r2SCAN + T-matrix and Boltzmann transport run on monoclinic HfO2 in P21/c, Mg on Hf's site, charge +1, 1 unpaired electron, no free-carrier scattering, 1e20 defects/cm³, 300 K, relaxation-time approximation (remark: this method missed its lab check on dopants that give free carriers; the defect's scattering is probably a little low; leaves out scattering by the defect's spin or reorientation; the host's anharmonic force constants fit less well than usual; rough, as a distortion around the defect is nearly unstable) finished: ν at 50% cumulative κL = 2.2 THz, phonon MFP at 50% thermal conductivity accumulation = 19 nm
HSE06 run on a Si vacancy near the interface of Si2N2O on Si(001), 3.5 Å into the Si from interface 2, at a site bonded to 4 Si (remark: one site in one model; shallow levels aren't counted; a nearby site is lower; a lower state of another sort isn't counted; includes a wider rearrangement of the stack; the carrier is trapped on other atoms nearby; its rebonding leaves an atom further out short of a bond) finished: equilibrium trap charge state with EF at Ev of Si = 1 e, q(EF = EC), Si = -2 e
r2SCAN+rVV10//rev-vdW-DF2 run on NH3* → NH2* + H* on Rh(211) at an hfac precoverage of 1.7 nm⁻², 1.78 nm² cell, hfac: hexafluoroacetylacetonate (remark: not checked against measurements; the layer has a lower arrangement that the search missed; the search may have missed a lower arrangement of the layer; the slab's lower magnetic state isn't used) finished: reaction energy E_rxn, non-interacting separate adsorbates = 0.00 eV
rev-vdW-DF2 run on phosphorus occupying one selenium site in a single layer of 2H-WSe2 in vacuum with both in-plane lattice constants expanded by 2% (remark: a lower bound, as the guest's own compounds aren't counted; not checked against measurements) finished: formation energy in the neutral charge state in the W-rich limit, with P referenced to black P = 0.62 eV, formation energy in the neutral charge state in the Se-rich limit, with P referenced to black P = 1.34 eV
PBEsol run on Pt solute at the (11-22)[1-100] symmetrical tilt grain boundary in hcp Ru, area per solute atom of 0.95 nm² (remark: the same calculation in r2SCAN missed its lab check) finished: E_seg,min (from a bulk Ru substitutional site, negative if bound) = -0.17 eV
r2SCAN with half a core hole run on amorphous oxide of In and Zn in the atomic ratio 2:1, O atom (neighbours Zn at 1.90 Å (which has 5 O), In at 2.09 Å (5 O), In at 2.13 Å (6 O), In at 2.25 Å (6 O)), sample 6, generated by quenching, no defect introduced, smeared by 1 eV, energy axis anchored to the peak position measured for ZnO (remark: such values missed their lab check; a learned potential made the glass) finished: onset energy of the oxygen K-edge NEXAFS spectrum at the 0.25 Mb level = 531.77 eV, O K-edge XAS centroid (528–548 eV) = 538.78 eV, energy position of peak 1 of 2 in the O K-edge X-ray absorption near-edge structure = 533.5 eV, energy of the 2nd of 2 maxima in the oxygen K-edge X-ray absorption spectrum = 539.6 eV
PBEsol + non-self-consistent spin-orbit coupling on rescaled r2SCAN geometries run on RhSi in Pnma, free-standing 0.79 nm diameter [100] nanowire, 20 atoms per repeat, as Rh10Si10 (remark: partly reconstructed from the ideal cut) finished: electronic DOS per atom at the Fermi energy (smearing applied, Fermi energy in the bandgap) = 0.146 states/(eV atom)
HSE06 on r2SCAN geometries run on amorphous Ga2O3, O atom (bonded to 3 Ga; 2.86 Å from the defect) at an O vacancy holding one H (charge -1; as H on metal; the missing O was bonded to 3 Ga; nearest metals Ga at 2.0 Å, Ga at 2.0 Å, Ga at 2.6 Å, Ga at 2.7 Å and Ga at 3.0 Å) (remark: such values missed their lab check; a learned potential made the glass; metals trap two of the electrons) finished: nuclear quadrupole coupling constant C_Q of ¹⁷O = 5.36 MHz